First-principles data

monoclinic Y2CuB4O10 (P21/c, monoclinic) by r²SCAN+U => calculated band gap 2.16 eV
tetragonal Ba2TmO3Cl (P4/nmm, tetragonal) by r2SCAN meta-GGA (remark: 4f levels left out) => calculated band gap 3.94 eV
monoclinic Ba6Ge2O (P21/c, monoclinic) by HSE06 hybrid DFT => calculated band gap 0.35 eV
trigonal Sr(SH)2 (P-3m1, trigonal) by HSE06 hybrid DFT => calculated band gap 4.56 eV